Calculated properties

At the r2SCAN meta-GGA level, DyAsSe [Pnma] (at 600 K) shows a third-order force as a percentage of the second-order force for classical thermal displacements of 24, a percentage contribution of four-phonon processes to the scattering of heat-carrying phonons of 14 and a percent of lattice heat conduction due to interband phonon tunneling of 6.